We ran r²SCAN on germanium on the indium sublattice at the In-core 90° Shockley partial dislocation in indium(III) phosphide (F-43m) (Burgers vector 1/6⟨112⟩, line along ⟨110⟩, glide plane (111), core structure: glide set, with the double-period reconstruction, one defect per 16.7 Å of line) and found that its distance from Ge to its nearest atom (at the core, charge +1) is 2.37 Å, its Löwdin charge of Ge (at the core, charge +1) is 0.15 e, its distance of its best site from the core's centre (charge +1) is 3.0 Å and its excess Voronoi volume of its best site in the clean core (charge +1) is 8.8 %.